{"formula": "hydroxylated α-Al2O3(0001) surface with 15.3 bridging OH groups per nm²", "case": "band of the O-H stretch of weakly hydrogen-bonded OH bonded to two Al (one mode per cell) at the reacting site before the step O-HfCl3* + H2O → O-HfCl2(OH)* + HCl (earlier: HfCl4 binds at O-H and loses Cl as HCl), 1.4 nm² cell", "xc": "DFT (PBEsol)", "remark": "not checked against measurements", "infrared intensity (per cell, field normal to the surface) [km/mol]": 84}
{"formula": "amorphous gallium-zinc oxide (5:1 Ga:Zn)", "case": "O atom (bonded to 3 Ga at 1.88 to 1.99 Å), defect-free, quenched sample 2", "xc": "LAK on r2SCAN geometries", "remark": "such values missed their lab check; a learned potential made the glass", "quadrupole coupling C_Q of ¹⁷O [MHz]": 4.55}